When BeGeAsP in Cc is calculated with AFQMC on cohesion (against r2SCAN), the ΔE$_{coh}$ (AFQMC − DFT) is 0.04 eV atom⁻¹.
We ran DFT-r2SCAN on ZrWN$_{2}$ in Pnma and found that its bulk modulus B is 302 GPa.
We ran AFQMC on cohesion (with the RPA's size correction) on anti-La2O3-type magnesium nitride and found that its atomisation energy per atom calculated with AFQMC is 3.67 eV atom⁻¹ and its correlation share of E$_{coh}$ is 45.8 %. In experiments on Mg3N2 (Ia-3), the cohesive energy is 439.58 kcal/mol, or 3.8124 eV per atom (0 K).
When Ti3Zn2N in P4132 is calculated with DFT-PBEsol, the net magnetic moment μ is 0.00 Bohr magnetons per atom.
When the (100) surface of defect chalcopyrite magnesium gallium selenide is calculated with r2SCAN+rVV10, the specific surface energy is 0.68 J m⁻².
When the (201) surface of Mo$_{6}$ZnSi in Pm-3 is calculated with DFT-r2SCAN, the E$_{vac}$ − E$_{F}$ is 4.53 eV.
When Y$_{2}$Si$_{3}$O$_{3}$N$_{4}$ melilite is calculated with DFT-r2SCAN, the shear modulus G is 102 GPa and the Young's modulus is 255 GPa.
We ran DFT-r2SCAN on LiBeAsO$_{4}$ in R3 and found that its formation energy per atom is -2.13 eV atom⁻¹.
We ran DFT-r2SCAN on double perovskite bismuth nickel manganese oxide in P2$_{1}$/c and found that its largest atomic magnetic moment is 2.61 μB, its J$_{s}$ is 0.51 T and its energy of the lowest non-ferromagnetic order relative to the ferromagnetic state is 4 meV per magnetic atom. Measurements on Bi2NiMnO6 (monoclinic double perovskite, C2) find a saturation moment per atom of 0.41 μB (ceramic, 5 K, magnetic hysteresis loop).
We ran DFT-r2SCAN on Ta$_{3}$Cr$_{3}$N in Fd-3m and found that its theoretical band-gap energy is 0.00 eV.
We ran DFT-HSE06 on MgSnP$_{2}$ in I-42d and found that its theoretical band-gap energy is 2.14 eV.
When RbBS$_{3}$ in P2$_{1}$/c is calculated with DFT-HSE06, the theoretical E$_{g}$ (direct) is 3.57 eV.